DFT results

initially bare Cu₂O(111) surface at HCl coverage of 7.3 nm⁻², A = 1.24 nm² per surface cell by r2SCAN+rVV10 (remark: a rebuilt layer, which a real surface needn't reach; from a provisional projection) -> mean ICOHP of the intact back bonds to Cu, O before the modification (surface Cu bonded to 1 Cl of the added atoms) -1.30 eV, mean ICOHP of the intact back bonds to Cu, O after the modification (surface Cu bonded to 1 Cl of the added atoms) -1.21 eV